First-principles data

Calculations on NiNb2Si2 (C2/m) with r²SCAN yield a shear modulus of 115 GPa, an E of 292 GPa, a lateral contraction ratio ν of 0.27, a crystallographic density Dx of 7.04 g/cm³, a bulk modulus of elasticity of 213 GPa and a universal anisotropy index (5G_V/GR + KV/KR − 6) of 0.18.

Calculations on C6H12O14P2Zn (P-1) with r2SCAN+rVV10 yield a shear modulus of 16.9 GPa, an E of 42.4 GPa, a lateral contraction ratio ν of 0.25, a crystallographic density Dx of 2.30 g/cm³, a bulk modulus of elasticity of 24.7 GPa and a universal anisotropy index (5G_V/GR + KV/KR − 6) of 2.0.

Calculations on CaYAgSe3 (P21/m) with r2SCAN+rVV10 yield a shear modulus of 21.7 GPa, an E of 57.2 GPa, a lateral contraction ratio ν of 0.32, a crystallographic density Dx of 5.35 g/cm³, a bulk modulus of elasticity of 51.8 GPa and a universal anisotropy index (5G_V/GR + KV/KR − 6) of 2.5.

With r²SCAN, we obtain for BaZnOSe (Cmcm) a shear modulus of 35.3 GPa, an E of 88.1 GPa, a lateral contraction ratio ν of 0.25, a crystallographic density Dx of 5.91 g/cm³, a bulk modulus of elasticity of 58.3 GPa and a universal anisotropy index (5G_V/GR + KV/KR − 6) of 0.66.

Calculations on AuSrSb (P63/mmc) with r2SCAN+rVV10 yield a shear modulus of 32.8 GPa, an E of 82.6 GPa, a lateral contraction ratio ν of 0.26, a crystallographic density Dx of 8.13 g/cm³, a bulk modulus of elasticity of 51.7 GPa and a universal anisotropy index (5G_V/GR + KV/KR − 6) of 0.58.

Calculations on Al4YSr (F-43m) with r²SCAN yield a shear modulus of 50.7 GPa, an E of 121 GPa, a lateral contraction ratio ν of 0.20, a crystallographic density Dx of 3.63 g/cm³, a bulk modulus of elasticity of 66.8 GPa and a universal anisotropy index (5G_V/GR + KV/KR − 6) of 0.01.

With r²SCAN, we obtain for Sc5Ru4In (P4/mmm) a shear modulus of 54.9 GPa, an E of 143 GPa, a lateral contraction ratio ν of 0.31, a crystallographic density Dx of 7.05 g/cm³, a bulk modulus of elasticity of 122 GPa and a universal anisotropy index (5G_V/GR + KV/KR − 6) of 0.29.

With r²SCAN, we obtain for Nb4Ag2O11 (Cc) a shear modulus of 38.4 GPa, an E of 106 GPa, a lateral contraction ratio ν of 0.38, a crystallographic density Dx of 6.09 g/cm³, a bulk modulus of elasticity of 139 GPa and a universal anisotropy index (5G_V/GR + KV/KR − 6) of 2.2.

Calculations on MgMn2B2O6 (R3) with r2SCAN+U yield a shear modulus of 57.4 GPa, an E of 151 GPa, a lateral contraction ratio ν of 0.31, a crystallographic density Dx of 3.80 g/cm³, a bulk modulus of elasticity of 128 GPa and a universal anisotropy index (5G_V/GR + KV/KR − 6) of 2.1.

Calculations on Sc3MgCa3Te8 (R-3m) with r2SCAN+rVV10 yield a shear modulus of 29.8 GPa, an E of 73.9 GPa, a lateral contraction ratio ν of 0.24, a crystallographic density Dx of 4.85 g/cm³, a bulk modulus of elasticity of 47.2 GPa and a universal anisotropy index (5G_V/GR + KV/KR − 6) of 0.73.

With r2SCAN+rVV10, we obtain for CdInPS (R3m) a shear modulus of 25.1 GPa, an E of 66.8 GPa, a lateral contraction ratio ν of 0.33, a crystallographic density Dx of 4.77 g/cm³, a bulk modulus of elasticity of 66.5 GPa and a universal anisotropy index (5G_V/GR + KV/KR − 6) of 0.96.

With r²SCAN, we obtain for Al2Pt3Ba (P6/mmm) a shear modulus of 61.0 GPa, an E of 158 GPa, a lateral contraction ratio ν of 0.29, a crystallographic density Dx of 11.3 g/cm³, a bulk modulus of elasticity of 127 GPa and a universal anisotropy index (5G_V/GR + KV/KR − 6) of 0.04.

Calculations on AlMnCrTi (F-43m) with r²SCAN yield a shear modulus of 94.7 GPa, an E of 232 GPa, a lateral contraction ratio ν of 0.22, a crystallographic density Dx of 5.45 g/cm³, a bulk modulus of elasticity of 140 GPa and a universal anisotropy index (5G_V/GR + KV/KR − 6) of 0.40.

Calculations on AgCu4Pd5 (P4/mmm) with r²SCAN yield a shear modulus of 46.7 GPa, an E of 128 GPa, a lateral contraction ratio ν of 0.37, a crystallographic density Dx of 10.7 g/cm³, a bulk modulus of elasticity of 163 GPa and a universal anisotropy index (5G_V/GR + KV/KR − 6) of 4.9.

With r²SCAN, we obtain for OsNdO4 (Pna21) a shear modulus of 75.5 GPa, an E of 198 GPa, a lateral contraction ratio ν of 0.31, a crystallographic density Dx of 8.54 g/cm³, a bulk modulus of elasticity of 172 GPa and a universal anisotropy index (5G_V/GR + KV/KR − 6) of 0.59.

With r²SCAN, we obtain for Zn2MgSr2 (C2/c) a shear modulus of 12.2 GPa, an E of 32.2 GPa, a lateral contraction ratio ν of 0.32, a crystallographic density Dx of 3.78 g/cm³, a bulk modulus of elasticity of 29.4 GPa and a universal anisotropy index (5G_V/GR + KV/KR − 6) of 0.67.

With r²SCAN, we obtain for Mn12Hf2P7 (P-6) a shear modulus of 89.5 GPa, an E of 208 GPa, a lateral contraction ratio ν of 0.16, a crystallographic density Dx of 7.59 g/cm³, a bulk modulus of elasticity of 103 GPa and a universal anisotropy index (5G_V/GR + KV/KR − 6) of 0.20.

With r2SCAN+rVV10, we obtain for PaTl2LiS4 (P2/m) a shear modulus of 22.4 GPa, an E of 57.3 GPa, a lateral contraction ratio ν of 0.28, a crystallographic density Dx of 6.55 g/cm³, a bulk modulus of elasticity of 41.4 GPa and a universal anisotropy index (5G_V/GR + KV/KR − 6) of 0.83.

With r²SCAN, we obtain for CrMn3Pd12 (P4/mmm) a shear modulus of 54.9 GPa, an E of 148 GPa, a lateral contraction ratio ν of 0.35, a crystallographic density Dx of 10.4 g/cm³, a bulk modulus of elasticity of 163 GPa and a universal anisotropy index (5G_V/GR + KV/KR − 6) of 1.6.

With r²SCAN, we obtain for ScPd2Al3 (P6/mmm) a shear modulus of 73.3 GPa, an E of 185 GPa, a lateral contraction ratio ν of 0.26, a crystallographic density Dx of 5.65 g/cm³, a bulk modulus of elasticity of 127 GPa and a universal anisotropy index (5G_V/GR + KV/KR − 6) of 0.11.

With r²SCAN, we obtain for In2Zr6S (Fm-3m) a shear modulus of 40.2 GPa, an E of 107 GPa, a lateral contraction ratio ν of 0.33, a crystallographic density Dx of 6.67 g/cm³, a bulk modulus of elasticity of 105 GPa and a universal anisotropy index (5G_V/GR + KV/KR − 6) of 0.45.

With r2SCAN+U, we obtain for Na3CoCO7P (P21) a shear modulus of 21.5 GPa, an E of 58.7 GPa, a lateral contraction ratio ν of 0.36, a crystallographic density Dx of 3.14 g/cm³, a bulk modulus of elasticity of 68.9 GPa and a universal anisotropy index (5G_V/GR + KV/KR − 6) of 7.8.

With r²SCAN, we obtain for Ag2La3 (I4/mmm) a shear modulus of 19.8 GPa, an E of 50.8 GPa, a lateral contraction ratio ν of 0.28, a crystallographic density Dx of 6.99 g/cm³, a bulk modulus of elasticity of 39.1 GPa and a universal anisotropy index (5G_V/GR + KV/KR − 6) of 0.24.

Calculations on MnBiSr3O6 (P21/c) with r2SCAN+U yield a shear modulus of 52.4 GPa, an E of 131 GPa, a lateral contraction ratio ν of 0.25, a crystallographic density Dx of 6.14 g/cm³, a bulk modulus of elasticity of 85.3 GPa and a universal anisotropy index (5G_V/GR + KV/KR − 6) of 0.22.